First-principles data

Task: estimate the PBEsol result for tetragonal VPd (space group P4/mmm, No. 123).
Answer: modulus of elasticity in shear 108 GPa and Young's modulus (Y) 279 GPa

Task: estimate the PBEsol result for LiCu2Ge (space group Fm-3m).
Answer: ρ_calc 7.02 g/cc, energy relative to competing phases -10 meV/atom and DOS(E_F) 0.23 per eV per atom

Task: estimate the G0W0 from r2SCAN (with r2SCAN's spin-orbit coupling added) result for tetragonal CaLa2Se4 (space group I-42d, No. 122).
Answer: smallest direct bandgap in single-shot GW (G₀W₀) with spin–orbit effects 2.99 eV and calculated E_g,dir − E_g (G0W0+SOC) 0.00 eV

Task: estimate the vdW-DF-cx result for rhombohedral GeSb3Se6 (space group R3, No. 146).
Answer: ρ_calc 5.54 g/cc, energy relative to competing phases 118 meV/atom and DOS(E_F) 0.41 per eV per atom

Q: What does HSE06 give for alpha-samarium metaborate (remark: 4f levels left out)?
A: The calculated bandgap energy is 7.5 eV.

Q: What does r2SCAN give for PuNi3-type ThFe3?
A: The maximum magnetic moment on an individual atom is 2.75 μB, the magnetic polarization J is 1.16 T and the FM stabilisation energy against the most favourable competing order is 29 meV per magnetic atom.
In experiments on it, the saturation moment per atom is 1.03 μB (PuNi3 type, 0 K).

Q: What does r2SCAN+rVV10 give for monoclinic Ca2CdSe3 (space group Cc, No. 9)?
A: The modulus of elasticity in shear is 6 GPa and the Young's modulus (Y) is 17 GPa.

Q: What does HSE06 give for monoclinic SiTeS (space group P21/c, No. 14)?
A: The volume per atom is 34 Å³/atom.

Task: estimate the HSE06+TS (on r2SCAN+rVV10's structures) result for HfSe3 (space group P21/m) (scheme: MBD-FI, parts: layers).
Answer: exfoliation energy from HSE06 with the Tkatchenko–Scheffler correction 24.7 meV/Å²

Task: estimate the r2SCAN+rVV10 result for tetragonal LiAcBi (space group P4/nmm, No. 129).
Answer: maximum magnetic moment on an individual atom 0.11 μB, magnetic polarization J 0.00 T, magnitude of the spin polarisation P at the Fermi energy 0.00 % and FM stabilisation energy against the most favourable competing order -6 meV per magnetic atom

Q: What does r2SCAN give for cubic CaNi7O12 (space group Im-3, No. 204)?
A: The ρ_calc is 5.93 g/cc, the energy relative to competing phases is 42 meV/atom, the E_coh is 4.69 eV per atom and the DOS(E_F) is 0.13 per eV per atom.

Task: estimate the r2SCAN+rVV10 result for monoclinic Hf2Te (space group C2/m, No. 12).
Answer: width of the energy window where the principal components of Re ε differ in sign 0.00 eV, CIELAB chroma 6, CIE 1976 lightness (L*) 72.7, red–green coordinate a* 0.00, b* (yellowness/blueness) 6 and minimum plasma frequency over polarization directions 1.57 eV